* Cd2ZnS2Se (space group I-4m2), (100) surface, 6.1 Å film: PBEsol calculated energy gap 1.52 eV
* Al1 As1 N2 O1 (space group No. 9): PBE+D3(BJ) calculated largest gap near EF 3.293 eV, calculated HOMO-LUMO gap 3.293 eV
* rutile-type CrO₂, In_Cr, 1 in every 8 substituted: PBEsol lattice parameter a 4.454 angstrom, cell length c 2.925 angstrom, ⟨d⟩ from the doped site to its 6 NNs 2.088 angstrom, per-atom volume change ΔV/V0 4.037 %
* ordered Si₀.₂₅Ge₀.₇₅SSe (space group No. 1), V_S[0] (site 4 of 4), periodic cell with 36 atoms: LDA mean radial shift ⟨Δr⟩ of the defect's first neighbours (negative if inward) -0.320 angstrom, greatest distance moved by any host atom 0.572 angstrom
* Cs2ClI (space group R-3m), (10-10) surface, 10.1 Å film: LDA valence band maximum below the vacuum level 5.01 eV
* CaC₂ (calcium carbide) (space group No. 139), (001) face, 12.7 Å thick: r2SCAN conduction band minimum below the vacuum level 4.31 eV
* NbWTi₂O₈ (niobium tungsten titanium oxide) (space group No. 8): PBE density of electronic states g(E) within roughly 0.4 eV on either side of the Fermi level 0.170 states/eV per atom
* CuZnO₂ (copper zinc oxide) (space group No. 156): PBEsol formation energy per atom -0.94 eV atom⁻¹
* AgPb, (110) film, about 13 Å thick, with Li for the outermost Ag: BLYP density of electronic states g(E) within roughly 0.2 eV on either side of the Fermi level 0.348 states/eV per atom
* HfZrN2 (space group P4/mmm), B substituting for N (next to 2 Hf and 4 Zr), 1 in 16: WC density of electronic states g(E) within roughly 0.4 eV on either side of the Fermi level 0.303 states/eV per atom
* Au-Ag compound Au₄Ag (space group No. 71), (001) face, 22.1 Å thick: PBEsol density of electronic states g(E) within roughly 0.2 eV on either side of the Fermi level 0.277 states/eV per atom
* ordered Sn₀.₂₅Ge₀.₇₅ (space group No. 156): LDA atomic volume 25.5 Å^3/atom
* Ge1 S9 Si2 Zn3, two-dimensional (2D) nanosheet: PBEsol average distance from each atom to its closest neighbor 2.302 angstrom, geometric thickness (center to center of the outermost atoms) 5.978 angstrom, lattice parameter a 6.013 angstrom, average distance d_avg from Si to the 6 nearest atoms 2.334 angstrom, average distance d_avg from Ge to the 6 nearest atoms 2.517 angstrom
* ordered Mg₀.₅Zn₀.₅O (space group No. 156): HSE06 calculated energy gap 3.50 eV; vs measured: Mg0.5Zn0.5O (alloy): band gap 4.5 eV (film, metastable solid solution)
* ordered Hf₀.₇₅Zr₀.₂₅S₂ (space group No. 1): PBEsol crystal density 6.361 g/cm3, average distance from each atom to its closest neighbor 2.507 angstrom, lattice parameter a 5.987 angstrom, cell length b 6.078 angstrom, cell length c 6.335 angstrom, average distance d_avg from Zr to the 7 nearest atoms 2.605 angstrom
* SnSi₅ (tin silicide) (space group No. 156): PBE formation energy per atom 0.11 eV atom⁻¹